First-principles data

## Sc3AlN4 (C2/m), neutral Al vacancy, 32-atom cell, from the pure elements
SevenNet-l3i5 (machine-learned potential) results
E_f: 5.99 eV

## Zr4Co7Si6 (Im-3m), neutral Si-on-Co antisite (6-fold site), 34-atom cell, from the pure elements
PET-OMat-S (machine-learned potential) results
E_f: 2.04 eV

## rutile germanium dioxide, neutral hydrogen interstitial (H_i), 24-atom cell, Ge-rich
DFT (LDA) results
remark: doubtful: it includes the strain energy of another functional's geometry
E_f: 0.94 eV

## SnGeTe2 (P4/mmm), neutral vacant tin site (Va_Sn), 32-atom cell, from the pure elements
PET-OMat-S (machine-learned potential) results
E_f: 0.53 eV

## lithium cadmium zinc phosphide Li2CdZnP2 (R3m), neutral vacant zinc site (Va_Zn), 24-atom cell, from the pure elements
DFT-PBE results
remark: doubtful
E_f: 2.26 eV

## aluminum indium nitride Al3InN4 (P-43m), neutral aluminum on the indium site (Al_In), 32-atom cell, from the pure elements
DFT-PBE results
E_f: -3.27 eV

## Hf2Pt2S7Se (P1), neutral hafnium interstitial (Hf_i), 24-atom cell, from the pure elements
PBE+D3(BJ) results
E_f: -2.13 eV

## C49 TiSi2 (Cmcm), neutral Ti vacancy, 30-atom cell, Si-rich
PET-OMat-S (machine-learned potential) results
E_f: 1.30 eV

## Ti2InN MAX phase, neutral vacant nitrogen site (Va_N), 32-atom cell, from the pure elements
SevenNet-l3i5 (machine-learned potential) results
E_f: 3.96 eV

## tin germanide SnGe7 (Amm2), neutral vacant germanium site (Va_Ge) (site 5 of 5), 32-atom cell, Sn-rich
optB88-vdW results
remark: doubtful: it includes the strain energy of another functional's geometry
E_f: 2.27 eV

## Mg2CdZn3O6 (R3), neutral Mg interstitial, 24-atom cell, from the pure elements
BLYP results
remark: doubtful: it includes the strain energy of another functional's geometry
E_f: 1.40 eV

## Cd4Mg2S3Se3 (P-3m1), neutral vacant magnesium site (Va_Mg), 36-atom cell, from the pure elements
PET-OMat-S (machine-learned potential) results
E_f: 3.72 eV

## tin silicide SnSi3 (P3m1), neutral tin interstitial (Sn_i), 36-atom cell, Sn-rich
DFT-PBE results
remark: doubtful
E_f: 2.26 eV

## HfGeZrTiO8 (C2), neutral copper interstitial (Cu_i), 24-atom cell, from the pure elements
LAK results
remark: doubtful: it includes the strain energy of another functional's geometry
E_f: 5.16 eV

## Ba2CaWO6 (barium calcium tungstate) (I4/m), neutral fluorine interstitial (F_i), 30-atom cell, from the pure elements
DFT-PBEsol results
E_f: -0.60 eV

## PbTiO3 (lead titanate) (P4mm), neutral vacant lead site (Va_Pb), 30-atom cell, from the pure elements
DFT (LDA) results
E_f: 4.35 eV